Computed values

According to rev-vdW-DF2, the band of the Si-O stretch of OH bonded to Si (mixed with the motion of the slab's own bonds; the higher in wavenumber of 2 such; one mode per cell) at the reacting site before the step O-HfCl3* + H2O → O-HfCl2(OH)* + HCl (earlier: HfCl4 binds at O-H and loses Cl as HCl) on α-cristobalite SiO2(101) with 4.9 single silanols per nm² (1.6 nm² cell) (remark: not checked against measurements) has an I$_{IR}$ per cell (E ⊥ surface) of 1.5 km/mol. According to DFT (PBEsol), the band of the scissor of CH2 bonded to C and N (mixed with the antisymmetric deformation of CH3 bonded to C; 2 modes per cell) at the reacting site after the step N-H* + Hf(NEtMe)4 → N-Hf(NEtMe)3* + HNEtMe on Si(100)-(2×1) with coadsorbed NH$_{2}$ and H (one pair per dimer, all NH$_{2}$ along one edge of the dimer row) (1.2 nm² supercell) (remark: not checked against measurements; the product may have lower forms; rough, from few k-points) has an IR band intensity per simulation cell (sum over both field directions parallel to the surface) of 1.5 km/mol. According to DFT (PBEsol), the band of the Si-H stretch of SiH2 bonded to N and O (the higher in wavenumber of 2 such; one mode per cell) at the reacting site before the step O-SiH2(NHtBu)* + H2O → O-SiH2(OH)* + tBuNH2 (earlier: SiH2(NHtBu)2 binds at O-H and loses NHtBu as tBuNH2) on InGaZnO$_{4}$ (amorphous, surface OH: 6.9 nm⁻²) (1.2 nm² supercell) (remark: not checked against measurements; one small patch, and a learned potential made the glass) has an I$_{IR}$ per cell (E ⊥ surface) of 24 km/mol. According to rev-vdW-DF2, the band of the C-C stretch of CH3 bonded to C (mixed with the rock of CH3 bonded to C; the highest in wavenumber of 3 such; 4 modes per cell) at the reacting site after the step Hf(NEtMe)4 → Hf(NEtMe)3* + NEtMe* on bare β-Si3N4(0001) (1.5 nm² cell) (remark: not checked against measurements; the product may have lower forms) has an I$_{IR}$ per cell (E ⊥ surface) of 3.0 km/mol.